DFT results

[rigid-ion Morse (force field)] Mg1 O3 Zn2 (P-3m1), at a pressure of 12 GPa: V/N = 8.7 Å3/atom